Calculations on scandium on the silicon site adjacent to phosphorus on the carbon site (Sc_Si–P_C) in 4H-SiC (4H polytype, charge +1, spin 1/2, on the quasi-cubic site of C and the quasi-cubic site of Si, about Cs symmetry, nucleus: C with 3 Si at 1.86 to 1.91 Å and 1 Sc at 2.14 Å, with the most spin) with hybrid DFT (HSE06) yield a smallest-magnitude principal value of the ¹³C hyperfine tensor of 10.3 MHz, an intermediate-magnitude principal value of the ¹³C hyperfine tensor of 10.6 MHz, a ¹³C hyperfine tensor eigenvalue with the largest absolute value of 175 MHz and a core contribution to A_iso(¹³C) of -63.2 MHz.
Calculations on a substitutional oxygen dopant adjacent to a substitutional germanium dopant (O_C–Ge_C) in diamond (C) (charge +1, spin 1/2, about Cs symmetry, nucleus: C with 4 C at 1.48 to 1.55 Å, 1.48 Å from the atom with the most spin, mean of 2 alike) with hybrid DFT (HSE06) yield a smallest-magnitude principal value of the ¹³C hyperfine tensor of -24.0 MHz, an intermediate-magnitude principal value of the ¹³C hyperfine tensor of -27.5 MHz, a ¹³C hyperfine tensor eigenvalue with the largest absolute value of -29.2 MHz and a core contribution to A_iso(¹³C) of 2.59 MHz.
Calculations on yttrium on the aluminum site adjacent to carbon on the nitrogen site (Y_Al–C_N) in AlN (charge 0, spin 1/2, about C3v symmetry, nucleus: C with 3 Al at 1.94 Å and 1 Y at 2.22 Å, part of the defect and with the most spin) with hybrid DFT (HSE06) yield a smallest-magnitude principal value of the ¹³C hyperfine tensor of -16.8 MHz, an intermediate-magnitude principal value of the ¹³C hyperfine tensor of -16.8 MHz, a ¹³C hyperfine tensor eigenvalue with the largest absolute value of 170 MHz and a core contribution to A_iso(¹³C) of -70.6 MHz.